Simulation summary

aqueous [Hf(C2O4)(H2O)6]²⁺, square antiprismatic, singlet, ligand bound by 2 carboxyl O; ligand, in any protonation state: oxalate
functional: B3LYP-D4/C-PCM with 12 explicit outer waters
⟨r(Hf–O_carboxyl)⟩: 2.181 Å
d_avg(Hf–OH₂): 2.233 Å
n_HB donated to outer-shell waters: 10
no. of H-bonds accepted from outer H₂O: 2

amorphous In-Ga-Zn oxide (In:Ga:Zn = 2:2:1), In atom (with a share of the trapped electrons; neighbours O at 2.13, 2.21, 2.25, 2.37 and 2.45 Å; nearest metal Ga at 2.59 Å; 3.74 Å from the defect) at interstitial H (charge -1; as a hydroxyl; nearest metals Zn at 2.3 Å, Zn at 2.4 Å, Ga at 2.7 Å, Zn at 2.7 Å and Ga at 2.7 Å)
functional: DFT-r2SCAN
remark: such values missed their lab check, which had only other elements; a learned potential made the glass; the structure isn't a minimum in HSE06; metals trap two of the electrons, and in HSE06 such forms are almost never as stable as charge +1
¹¹⁵In quadrupolar coupling constant C_Q: 287 MHz
quadrupolar asymmetry: 0.65

free-standing (110) film of 12 cation layers cut from zinc blende (F-43m) AlN, indices in the a, b, c = 4.4, 4.4, 4.4 Å setting, adsorbate-free
functional: HSE06 on r2SCAN+rVV10 geometries
remark: not checked against measurements
surface formation energy (mean of both faces): 2.45 J m-2
energy relative to bulk wurtzite (P63mc): 395.0 meV per cation
energy of the crystal that it was cut from relative to the bulk wurtzite (P63mc) phase: 51.5 meV per cation
magnitude of the vacuum-level offset between the two faces: 0.00 eV

asymmetric coincidence-site-lattice GB in bcc Mo, Σ = 75, 52.2°, (3 -4 0)/(2 -11 10), with F interstitial, site no. 2 of 129 in order of increasing energy from a machine-learning potential, 0.67 solutes per nm²
functional: DFT-PBEsol
remark: not checked against measurements
binding energy relative to the solute's most stable bulk Mo site, negative when bound: -2.94 eV

H-covered Si(111) with one adatom bound to each topmost Si, etch step (*Si)3Si• + ClF3(g) → (*Si)3SiF + ClF2(g) (the dangling bond taking F from ClF3), 1.15 nm² surface cell
functional: HSE06-D3(BJ)//r2SCAN+rVV10
remark: not checked against measurements; other bonds change too
energy of reaction for infinitely separated reactants and products: -3.63 eV
reaction energy ΔE_r (free reactants to adsorbed products, desorption excluded): -3.27 eV

bixbyite In2O3 (Ia-3), C on O's site, charge +2, atom: In with 4 O at 2.05 to 2.21 Å and 1 C at 2.21 Å, 2.2 Å from the defect
functional: DFT-r2SCAN
In Bader charge q (ground state): 1.75 e
Δq_Bader(In) relative to the pristine bulk: -0.19 e

HfO2 (hafnium oxide) (P4_2/nmc, #137), Ca_Hf
functional: DD-RSH-CAM
distance between Ca and its nearest neighbor O in the 0 charge state: 2.23 Å
off-center distance of the Ca dopant, charge state 0: 0.05 Å
distance between Ca and its nearest neighbor O in the -2 charge state: 2.28 Å
off-center distance of the Ca dopant, charge state -2: 0.02 Å

substitutional Ga on the Sn site in freestanding 1T-SnS2 monolayer
functional: r2SCAN+rVV10 + SOC
remark: the same atoms are lower as another defect; such values missed their lab check
double donor level (2+/+) above E_v: -0.91 eV
double donor level (2+/+) below E_c: 2.86 eV
(+2/+1) transition level referenced to vacuum: -8.02 eV

amorphous In-Ga-O with In:Ga = 2:1, O atom (bonded to 1 In and 2 Ga; to 2 In and 2 Ga without the defect; 3.09 Å from the defect) at interstitial H (charge +1; as a hydroxyl; nearest metals Ga at 2.5 Å, Ga at 2.6 Å, Ga at 2.6 Å, In at 2.8 Å and In at 2.9 Å)
functional: LAK on r2SCAN geometries
remark: such values missed their lab check; a learned potential made the glass; the sign means little, as η is near 1
¹⁷O quadrupole coupling constant (C_Q): 3.15 MHz

aniline adsorbed on TiN(111), with a full layer of O in the places of the next N, and H on one O in three, coverage 1.08 per nm², intact
functional: RPA@PBEsol//r2SCAN+rVV10
remark: not checked against measurements; an idealized termination
E_ads (negative for stable adsorption): -0.79 eV

gas-phase silylation Rh(acac)(cod) + SiH4 → Rh(SiH3)(cod) + Hacac, Hacac: acetylacetone (enol), acac: acetylacetonate, cod: 1,5-cyclooctadiene
functional: PBE0-D3(BJ)//ωB97X-D3(BJ)
remark: not checked against measurements
298 K enthalpy of the transition structure for elementary step 1 of 2 on the singlet PES relative to infinitely separated reactants: 24.0 kJ/mol

the gas-phase dissociative electron attachment e⁻ + ZnCl2(NMe3) → ZnCl(NMe3) + Cl⁻
functional: ωB97M-V//ωB97X-D3(BJ)
remark: not checked against measurements
0 K thermochemical limit for the reaction: 1.12 eV

two-layer ZrSe2 in antiparallel alignment with one layer translated half the way from AbC AcB to AbC BaC stacking, under -2% biaxial strain, stacking listed bottom to top, anions in uppercase
functional: rev-vdW-DF2
remark: not checked against measurements; rough, as the gap is nearly or fully closed; sensitive to the choice of valence shells
E − E(AbC AcB): 12.68 meV per unit cell
interlayer spacing d (between the facing atomic planes): 3.138 Å

Pd2Zn (Pnma, #62), after r2SCAN structural relaxation, unit cell with b < a < c
functional: LAK + Boltzmann transport with a constant relaxation time
remark: the same calculation in r2SCAN missed its lab check on Hall coefficients for a constant mean free path
ordinary low-field Hall coefficient R_H for B ∥ a at 295 K (negative for electrons): -3.75 ×10⁻¹⁰ m³/C
ordinary low-field Hall coefficient R_H for B ∥ b at 295 K (negative for electrons): -1.55 ×10⁻¹⁰ m³/C
ordinary part of the weak-field Hall coefficient at 295 K for H//c (R_H < 0 if electron-like): 0.150 ×10⁻¹⁰ m³/C
directional mean of the ordinary Hall coefficient for ω_cτ ≪ 1 at 295 K (R_H < 0 for electrons): -1.72 ×10⁻¹⁰ m³/C

a free-standing (001) film of 6 cation layers cut from polar orthorhombic (Pca21) ZrO2, polar axis c, with 1 × (Cl⁻ added on the positive face and H⁺ added on the negative face) per 27 Å² cell
functional: r2SCAN+rVV10
remark: not checked against measurements
surface formation energy (mean of both faces, relative to the crystal and free HCl at 0 K): 1.29 J m-2
E_form from bulk monoclinic P21/c and free molecular HCl at 0 K: 391.9 meV per cation
energy of the parent bulk crystal relative to the bulk monoclinic (P21/c) phase: 34.8 meV per cation

the reaction Si(CH3)(OH)* → SiCH3* + OH* on W(110)
functional: harmonic transition-state theory on r2SCAN+rVV10//rev-vdW-DF2
remark: the same calculation in rev-vdW-DF2 missed its lab check on barriers
log10(k_1/s⁻¹), forward step, T = 200 °C: 11.0
log10(k_1/s⁻¹), forward step, T = 300 °C: 11.3
log10(k_1/s⁻¹), forward step, T = 400 °C: 11.6
log10 of the reverse rate constant in s⁻¹ at 300 °C, per site at unit coverages: 3.2

perovskite modification of LaAlO3, stress-free, space group Imma
functional: HSE06 on r2SCAN+rVV10 geometries
remark: not checked against measurements
calculated energy gap: 5.15 eV

amorphous In-Ga-Zn oxide (In:Ga:Zn = 1:1:4), O atom (bonded to 1 Ga and 3 Zn; 2.76 Å from the defect) at interstitial H (charge -1; as H on metal; nearest metals Zn at 1.7 Å, Zn at 1.8 Å, Zn at 2.4 Å, Zn at 2.6 Å and Zn at 2.6 Å)
functional: DFT-r2SCAN
remark: such values missed their lab check; a learned potential made the glass; usually not the lowest form at this charge
¹⁷O quadrupole coupling constant (C_Q): 2.41 MHz
quadrupolar asymmetry: 0.45

gas-phase reaction Ba(NEt2)2 → BaH(NEt2) + EtN=CHMe
functional: r2SCAN-D4//PBE0-D3(BJ)
remark: not checked against measurements
ΔH(298 K) of reaction: 160.2 kJ/mol

CoSi2 (cobalt disilicide) (Fm-3m, #225), fluorite, under uniaxial compressive stress in the [100] direction
functional: DFT-r2SCAN
remark: past the first instability in r2SCAN
(V − V_0)/V_0 at 26% strain in compression: -8.5 %
(V − V_0)/V_0 at 28% strain in compression: -8.5 %
(V − V_0)/V_0 at 30% strain in compression: -8.4 %

surface reaction Al(C2H5)3(ads) + RhCl(CO)2(ads) → Al(C2H5)3Cl(ads) + Rh(CO)2(ads) on Al/Rh-terminated RhAl(110)
functional: optB88-vdW//rev-vdW-DF2
remark: the same calculation in rev-vdW-DF2 missed its lab check; a lower path, on which other bonds change too, may exist
ΔE‡ from the separately adsorbed reactants: 0.31 eV

Lu4Ni13C4 (Cmmm), r2SCAN structure, axes c < a < b
functional: DFT-HSE06
(ρ₀λ)_a, constant mean free path: 22.6 ×10⁻¹⁶ Ω m²
ρλ along the b axis at constant λ: 27.9 ×10⁻¹⁶ Ω m²
ρ₀λ product along c (constant mean free path approximation): 33.2 ×10⁻¹⁶ Ω m²
ρ·λ (constant-MFP model, with ρ taken as 3/Tr σ): 27.2 ×10⁻¹⁶ Ω m²

tetragonal (P42/nmc) Hf0.5Zr0.5O2 with uncompensated vacancies on 3.12% of the O sites, clamped to the polar phase's (001) plane at 0% biaxial strain, in its own lowest orientation, one quasi-random Hf16Zr16O62 cell
functional: DFT (LDA)
remark: not checked against measurements
shortest edge length of the pseudo-cubic unit cell: 4.998 Å
intermediate pseudocubic lattice parameter: 5.000 Å
longest cell edge in the pseudocubic setting: 5.195 Å

reaction cyclo[CCCHCHCHCH]* → CCHCHCHCHC* on Ru/Si-terminated CsCl-type RuSi(110)
functional: rev-vdW-DF2
breaking C–C bond length in the transition state: 2.04 Å
magnitude of the imaginary vibrational wavenumber at the saddle point, slab kept rigid: 388 cm^-1
transition-state net Bader charge of the adsorbate: -1.75 e
zero-point energy correction to the forward activation energy: -0.08 eV